compound  space group  case  functional  remark  result
bixbyite In2O3  Ia-3  N on O's site next to interstitial H, net spin 0 μB at charge +2 and 1 μB at charge +1, in a metastable form at charge +2  DFT-HSE06  one charge is never the lowest (negative U); a lower electronic state was found; from an extrapolated curve; such values missed their lab check  relaxation energy in charge state +1, from the equilibrium geometry of charge state +2 3.39 eV
α-quartz silicon(IV) oxide  P3221  B–Cu defect pair (B_Si–Cu_i), N↑ − N↓ equivalent to 1 μB at q = -1 and 0 μB at q = -2, higher-lying local minimum at q = -1  DFT-r2SCAN  it has rearranged away from the named sites; one charge is never the lowest (negative U); such values missed their lab check  relaxation energy in charge state -1, from the equilibrium geometry of charge state -2 1.08 eV; Huang–Rhys factor in charge state -1, starting from the geometry of charge state -2 40; effective phonon energy ħΩ in charge state -1, along the -1/-2 configuration coordinate 20 meV; relaxation energy in charge state -2, from the equilibrium geometry of charge state -1 1.08 eV; Huang–Rhys factor in charge state -2, starting from the geometry of charge state -1 39; effective phonon energy ħΩ in charge state -2, along the -1/-2 configuration coordinate 21 meV
MgO (magnesium monoxide)  Fm-3m  Fe substitutional on Mg (Fe_Mg), spin magnetic moments of 4 and 3 μB in charge states 0 and -1, respectively  DD-r2SCAN  such values missed their lab check  relaxation energy in charge state 0, from the equilibrium geometry of charge state -1 1.32 eV; Huang–Rhys factor in charge state 0, starting from the geometry of charge state -1 17; effective phonon energy ħΩ in charge state 0, along the 0/-1 configuration coordinate 72 meV; relaxation energy in charge state -1, from the equilibrium geometry of charge state 0 1.30 eV; Huang–Rhys factor in charge state -1, starting from the geometry of charge state 0 17; effective phonon energy ħΩ in charge state -1, along the 0/-1 configuration coordinate 71 meV
alpha-aluminium oxide  R-3c  C substitutional on O (C_O), N↑ − N↓ equivalent to 0 μB at q = +6 and 1 μB at q = +5, higher-lying local minimum at q = +5  DFT-r2SCAN  it has rearranged away from the named sites; one charge is never the lowest (negative U); the same atoms are lower as another defect; an unsure charge correction; such values missed their lab check  relaxation energy in charge state +6, from the equilibrium geometry of charge state +5 1.75 eV; Huang–Rhys factor in charge state +6, starting from the geometry of charge state +5 38; effective phonon energy ħΩ in charge state +6, along the +6/+5 configuration coordinate 39 meV; relaxation energy in charge state +5, from the equilibrium geometry of charge state +6 1.84 eV; Huang–Rhys factor in charge state +5, starting from the geometry of charge state +6 38; effective phonon energy ħΩ in charge state +5, along the +6/+5 configuration coordinate 43 meV